First-principles data

C2/m β-Ga2O3 with 4.17% Nb-for-Ga substitution (1.6×10²¹ dopants per cm³), neutral dopants periodically arranged on Cs sites with 6-fold oxygen coordination, undoped lattice constants from r2SCAN, SOC omitted / LAK on r²SCAN geometries (remark: not checked against measurements; dopant states pin the Fermi level, so the carrier count is an estimate) / mean energy of the second-lowest majority-spin Nb d level in the conduction band (above the valence band edge): 4.85 eV / bottom of the second-lowest majority-spin Nb d level in the conduction band (above the valence band edge): 4.71 eV / top of the second-lowest majority-spin Nb d level in the conduction band (above the valence band edge): 4.87 eV / filling of the second-lowest majority-spin Nb d level in the conduction band: 0.0 % / share on Nb of the second-lowest majority-spin Nb d level in the conduction band: 77 %
InGaZnO4 (R3m) with Nb on 11.1% of the In sites (1.4×10²¹ cm⁻³), crystal with Ga and Zn in separate layers, periodic array of neutral dopants, at the undoped r2SCAN lattice, site symmetry m, no spin-orbit coupling / LAK on r²SCAN geometries (remark: not checked against measurements; another form is close in energy, and other methods may prefer it) / mean energy of the second-lowest majority-spin Nb d level in the conduction band (above the valence band edge): 3.30 eV / bottom of the second-lowest majority-spin Nb d level in the conduction band (above the valence band edge): 3.28 eV / top of the second-lowest majority-spin Nb d level in the conduction band (above the valence band edge): 3.32 eV / filling of the second-lowest majority-spin Nb d level in the conduction band: 0.0 % / share on Nb of the second-lowest majority-spin Nb d level in the conduction band: 72 %
InGaZnO4 in the R3m structure with 25% Nb occupancy of the Ga positions (dopant density 3.1×10²¹ cm⁻³), layered Ga/Zn ordering, periodically repeated neutral impurities of Cs symmetry, r2SCAN lattice of the pure host crystal, spin-orbit coupling not included / HSE06 on r²SCAN geometries (remark: not checked against measurements; another form is close in energy, and other methods may prefer it) / mean energy of the second-lowest majority-spin Nb d level in the conduction band (above the valence band edge): 5.49 eV / bottom of the second-lowest majority-spin Nb d level in the conduction band (above the valence band edge): 5.03 eV / top of the second-lowest majority-spin Nb d level in the conduction band (above the valence band edge): 5.98 eV / filling of the second-lowest majority-spin Nb d level in the conduction band: 0.0 % / share on Nb of the second-lowest majority-spin Nb d level in the conduction band: 62 %
β polymorph of Ga2O3 (C2/m) with 9.5×10²⁰ niobium atoms per cm³ in place of 2.5% of its gallium atoms, neutral dopants periodically arranged on Cs sites with 6-fold oxygen coordination, undoped lattice constants from r2SCAN, SOC omitted / LAK on r²SCAN geometries (remark: not checked against measurements; dopant states pin the Fermi level, so the carrier count is an estimate) / mean energy of the second-lowest majority-spin Nb d level in the conduction band (above the valence band edge): 4.52 eV / bottom of the second-lowest majority-spin Nb d level in the conduction band (above the valence band edge): 4.51 eV / top of the second-lowest majority-spin Nb d level in the conduction band (above the valence band edge): 4.54 eV / filling of the second-lowest majority-spin Nb d level in the conduction band: 0.0 % / share on Nb of the second-lowest majority-spin Nb d level in the conduction band: 72 %
Nb-doped SnO2 (P42/mnm, 4.17% of Sn sites substituted, 1.1×10²¹ cm⁻³), neutral dopants on a regular lattice, r2SCAN cell of the dopant-free crystal, SOC off / r2SCAN (remark: not checked against measurements; dopant states pin the Fermi level, so the carrier count is an estimate) / mean energy of the second-lowest majority-spin Nb d level in the conduction band (above the valence band edge): 4.01 eV / bottom of the second-lowest majority-spin Nb d level in the conduction band (above the valence band edge): 3.74 eV / top of the second-lowest majority-spin Nb d level in the conduction band (above the valence band edge): 4.24 eV / filling of the second-lowest majority-spin Nb d level in the conduction band: 0.0 % / share on Nb of the second-lowest majority-spin Nb d level in the conduction band: 70 %
Nb-substituted ZnO (P63mc, Zn-site dopant fraction 2.78%, dopant concentration 1.2×10²¹ cm⁻³), periodic array of neutral dopants, at the undoped r2SCAN lattice, site symmetry m, no spin-orbit coupling / r2SCAN (remark: not checked against measurements; another form is close in energy, and other methods may prefer it; dopant states pin the Fermi level, so the carrier count is an estimate) / mean energy of the second-lowest majority-spin Nb d level in the conduction band (above the valence band edge): 4.42 eV / bottom of the second-lowest majority-spin Nb d level in the conduction band (above the valence band edge): 4.11 eV / top of the second-lowest majority-spin Nb d level in the conduction band (above the valence band edge): 4.77 eV / filling of the second-lowest majority-spin Nb d level in the conduction band: 0.0 % / share on Nb of the second-lowest majority-spin Nb d level in the conduction band: 48 %
Nb-doped SnO2 (P42/mnm, 6.25% of Sn sites substituted, 1.7×10²¹ cm⁻³), neutral dopants on a regular lattice, r2SCAN cell of the dopant-free crystal, SOC off / LAK on r²SCAN geometries (remark: not checked against measurements; dopant states pin the Fermi level, so the carrier count is an estimate) / mean energy of the second-lowest majority-spin Nb d level in the conduction band (above the valence band edge): 4.37 eV / bottom of the second-lowest majority-spin Nb d level in the conduction band (above the valence band edge): 4.02 eV / top of the second-lowest majority-spin Nb d level in the conduction band (above the valence band edge): 4.57 eV / filling of the second-lowest majority-spin Nb d level in the conduction band: 0.0 % / share on Nb of the second-lowest majority-spin Nb d level in the conduction band: 71 %